Simulation summary

the reaction Mo((CH3)3CN)2(N(CH3)2)2* + H* → Mo((CH3)3CN)2(N(CH3)2)* + HN(CH3)2* on Si-terminated tetragonal MoSi2(112) by rev-vdW-DF2 (remark: the barrier may be far too high, as the path may not begin at the reactant's lowest pose) => transition-state Mo–N bond length for the bond being broken 3.65 Å, r(N···H) of the newly forming bond in the transition structure 1.45 Å, magnitude of the TS imaginary frequency with the slab atoms held fixed 1053 cm-1, total net Bader charge of the adsorbed species in the TS geometry -0.90 e, change in forward activation energy on including zero-point energy -0.10 eV
reaction Mo((CH3)3CNH)((CH3)3CN)(NH)* + H* → Mo((CH3)3CN)(NH)* + (CH3)3CNH2* on Mo/N-terminated β-Mo2N(001) by rev-vdW-DF2 => transition-state Mo–N bond length for the bond being broken 2.23 Å, r(N···H) of the newly forming bond in the transition structure 1.39 Å, magnitude of the TS imaginary frequency with the slab atoms held fixed 1251 cm-1, total net Bader charge of the adsorbed species in the TS geometry -0.82 e, change in forward activation energy on including zero-point energy 0.01 eV
reaction Mo(CH3C(CH2)(CH3)N)((CH3)3CN)(N(CH3)2)2* → Mo((CH3)3CN)(N(CH3)2)2* + CH3C(CH2)(CH3)N* on Mo(111) by rev-vdW-DF2 (remark: further bonds break past the saddle) => transition-state Mo–N bond length for the bond being broken 2.69 Å, magnitude of the TS imaginary frequency with the slab atoms held fixed 86 cm-1, total net Bader charge of the adsorbed species in the TS geometry -2.23 e, change in forward activation energy on including zero-point energy -0.03 eV